Simulation summary

## tetragonal InAlP2 in P-4m2, no. 115, substitutional chromium impurity at the aluminum site
HSE06 results
remark: less sure for a partly filled d or f shell; this method missed its lab check
(+1/0) charge transition level above the VBM: 0.15 eV
donor ionization energy (+1/0): 2.11 eV
acceptor ionization energy (0/−1): 0.88 eV
(0/−1) charge transition level below the CBM: 1.39 eV

## amorphous In-Zn-O with In:Zn = 2:1, Zn atom (bonded to 4 O; 3.73 Å from the defect) at an O vacancy (charge +2; the missing O was bonded to 2 In and 1 Zn; nearest metals In at 2.1 Å, Zn at 2.4 Å, In at 3.0 Å, Zn at 3.0 Å and In at 3.2 Å)
r2SCAN results
remark: not checked against measurements; a learned potential made the glass; includes a lasting rearrangement of the glass; without the cell's charged background, about 0.2 eV higher per unit of positive charge; with the core hole its sign may differ
initial-state ΔBE(Zn 1s) vs. the Zn mean in the defect-free film: 0.11 eV
initial-state Zn 1s core-level binding energy shift relative to the same atom in the defect-free structure: -0.06 eV

## 2H-MoSe2, substitutional copper impurity at the molybdenum site
r2SCAN+rVV10 with HSE06 band edges results
remark: this method missed its lab check on levels
zero-phonon line energy E_ZPL for capture of an electron by the defect with charge 0: 0.86 eV
relaxation energy for electron capture in charge state 0: 0.04 eV
luminescence band width at room temperature for capture of an electron by the defect with charge 0: 0.11 eV

## the reaction CH3CH(CH3)OH* → CH3CH(CH3)O* + H* on Ir(111) precovered with 2.9 CH2CHCH2 per nm², 1.03 nm² cell
harmonic transition-state theory on optB88-vdW//rev-vdW-DF2 results
remark: the same calculation in rev-vdW-DF2 missed its lab check on clean surfaces' barriers; the layer rearranges into a higher form than its reference, and a lower one may exist; may be too fast, as any rise to the separated fragments isn't counted
decadic logarithm of the forward rate coefficient in s⁻¹ at 200 °C: 8.4
decadic logarithm of the forward rate coefficient in s⁻¹ at 300 °C: 9.1
decadic logarithm of the forward rate coefficient in s⁻¹ at 400 °C: 9.6